Simulation summary

According to ωB97X-D3(BJ), the transition state of the gas-phase reaction Ru(dmpd)2 + C6H5OH → Ru(OC6H5)(dmpd) + Hdmpd (singlet path; second reactant: a molecular model of a phenolic hydroxyl; surface modeled: an oxidised carbon mask, or a resist; Hdmpd: 2,4-dimethyl-1,3-pentadiene, dmpd: 2,4-dimethylpentadienyl) has a r(Ru–C) for the bond being broken of 2.15 Å, a Mayer bond order of the scissile ruthenium–carbon bond of 1.78, a r(H–O) for the bond being broken of 1.23 Å, a Mayer bond order of the scissile hydrogen–oxygen bond of 0.40, a d(Ru–O) of the forming bond of 2.11 Å and a Mayer bond order of the forming Ru-O bond of 0.36.

At the ωB97X-D3(BJ) level, the transition state of the gas-phase ligand exchange Ru(EtCp)(dmpd) + AlCl3 → Ru(EtCp)Cl + Al(dmpd)Cl2 (singlet path, step 1 of 2; dmpd: 2,4-dimethylpentadienyl) shows a ruthenium–carbon distance for the bond that the reaction cleaves of 2.17 Å, a Mayer bond order for the ruthenium–carbon bond that undergoes cleavage in the reaction of 2.21, an aluminum–chlorine distance for the bond that the reaction cleaves of 2.17 Å, a Mayer bond order for the aluminum–chlorine bond that undergoes cleavage in the reaction of 0.89, a ruthenium–chlorine distance for the bond that the reaction forms of 2.98 Å and a ruthenium-chlorine bond order from Mayer analysis for the bond that the reaction forms of 0.22.

At the ωB97X-D3(BJ) level, the transition state of the gas-phase reaction Ru(C2H5)Cp(CO)2 + Si(OH)(OSiH3)3 → Ru(OSi(OSiH3)3)Cp(CO)2 + C2H6 (singlet path, step 2 of 2; second reactant: a molecular model of a lone silanol; surface modeled: silica) shows a ruthenium–carbon distance for the bond that the reaction cleaves of 2.88 Å, a Mayer bond order for the ruthenium–carbon bond that undergoes cleavage in the reaction of 0.21, a hydrogen–oxygen distance for the bond that the reaction cleaves of 2.27 Å, a Mayer bond order for the hydrogen–oxygen bond that undergoes cleavage in the reaction of 0.00, a ruthenium–oxygen distance for the bond that the reaction forms of 2.74 Å and a ruthenium-oxygen bond order from Mayer analysis for the bond that the reaction forms of 0.12.

According to ωB97X-D3(BJ), the product complex of the gas-phase protolysis Ru(C2H5)Cp(CO)2 + CH3CH2OH → Ru(CH3CH2O)(C2H5)(CO)2 + CpH (singlet) has a ruthenium–carbon distance for the bond that the reaction cleaves of 2.47 Å, a Mayer bond order for the ruthenium–carbon bond that undergoes cleavage in the reaction of 0.54, a hydrogen–oxygen distance for the bond that the reaction cleaves of 4.60 Å, a Mayer bond order for the hydrogen–oxygen bond that undergoes cleavage in the reaction of 0.00, a ruthenium–oxygen distance for the bond that the reaction forms of 1.96 Å and a ruthenium-oxygen bond order from Mayer analysis for the bond that the reaction forms of 0.67.